Calculated properties

compound & symmetry & case & method & theoretical bandgap [eV] \\
\hline
K2BaMo2O8 & R-3m & +2% uniaxial strain along [1-100], other dimensions held & r2SCAN0 & 7.1 \\
B19 AuCd & Pmma & - & HSE12 & 0.0 \\